r²SCAN+rVV10 predicts that a nanosheet of ordered W₀.₅Mo₀.₅Se₂ (Pmma) (1 layer) has a conduction band minimum below the vacuum level of 3.77 eV.